First-principles data

formula & symmetry & case & theory & remark & result \\
\hline
GaVC2 & P3m1 & - & DFT (PBEsol) & doubtful: the average over energy may be far from the value at the Fermi level itself, and can even change the other way & density of states within about 0.4 eV of the Fermi level 0.358 states/eV per atom \\
NdPt5 & P6/mmm & +2% uniaxial strain along [0001], other dimensions held & revPBE & - & density of states within about 0.2 eV of the Fermi level 3.445 states/eV per atom; spin polarisation near the Fermi level 78.72 %; largest spin moment on one atom 3.226 μB \\
ordered In$_{0.2}$Ga$_{0.8}$Sb & No. 160 & - & DFT (r2SCAN) & - & formation energy -0.21 eV per atom \\
KLiH2Se2 & P-4m2 & - & DFT (PBEsol) & - & hole mass (harmonic mean over directions) 0.911 m_e \\